Relaxed structures from a DFT study of a free-standing 1.04 nm diameter [100] nanowire of TiSi2 (Cmcm); 21 atoms per repeat

They can include metastable forms, forms that only their symmetry keeps from distorting, and reference structures, such as a clean host or a free molecule. Many lattices were held, and may come from another functional.

A wire (14 Si and 7 Ti atoms), relaxed in PBEsol:
21
Lattice="3.5282 0 0 0 20.7 0 0 -10.35 17.9267" pbc="T F F"
Si 1.764 3.559 4.417
Si 1.764 6.79 4.417
Si 0 5.175 4.769
Ti 0 3.339 6.595
Ti 0 7.011 6.595
Si 1.764 5.175 6.913
Si 1.764 1.515 7.255
Si 1.764 8.836 7.254
Si 1.764 3.428 8.607
Si 1.764 6.921 8.607
Ti 0 1.685 9.149
Ti 0 5.175 9.11
Ti 0 8.665 9.149
Si 0 3.385 11.12
Si 1.764 5.175 11.054
Si 0 6.965 11.12
Si 1.764 1.695 11.165
Si 1.764 8.655 11.165
Ti 1.764 3.593 13.016
Ti 1.764 6.757 13.016
Si 0 5.175 13.736

A wire (14 Si and 7 Ti atoms), relaxed in r2SCAN:
21
Lattice="3.5282 0 0 0 20.7 0 0 -10.35 17.9267" pbc="T F F"
Si 1.764 3.66 4.186
Si 1.764 6.691 4.185
Si 0 5.175 4.756
Ti 0 3.332 6.541
Ti 0 7.018 6.541
Si 1.764 5.175 6.898
Si 1.764 1.508 7.275
Si 1.764 8.841 7.275
Si 1.764 3.441 8.571
Si 1.764 6.909 8.571
Ti 0 1.689 9.185
Ti 0 5.175 9.157
Ti 0 8.66 9.185
Si 1.764 5.175 11.097
Si 1.764 1.693 11.222
Si 0 3.378 11.167
Si 0 6.972 11.166
Si 1.764 8.657 11.221
Ti 1.764 3.605 13.08
Ti 1.764 6.745 13.08
Si 0 5.175 13.872
